{"compound": "Pb2Si3C3Sn2", "space_group": "R3m", "system": "in the Ge2Si3C3Sn2 lattice", "method": "DFT-LDA", "density of states within about 0.2 eV of the Fermi energy [states/eV per atom]": 0.239}
{"compound": "Hf2Ti7", "space_group": "Amm2", "method": "AM05", "density of states within about 0.2 eV of the Fermi energy [states/eV per atom]": 0.937}
{"compound": "Ge2Sb2Se2Te3", "space_group": "Cm", "method": "DFT (PBEsol)", "lattice constant a [Å]": 13.07, "unit-cell parameter b [Å]": 5.838, "c lattice constant [Å]": 9.272, "ρ_calc [g cm⁻³]": 6.137, "nearest-neighbor distance averaged over all atoms [Å]": 2.745, "lattice angle β of the conventional cell [°]": 134.7}
{"compound": "GdYBr6", "system": "sheet, -1% biaxial strain in its plane", "method": "DFT (PBE)", "largest atomic spin magnetic moment [μB]": 6.767, "energy difference ΔE with respect to the unstrained lattice [meV per atom]": 0.865, "mean in-plane stress (σxx + σyy)/2 (negative in compression) [N/m]": -0.211}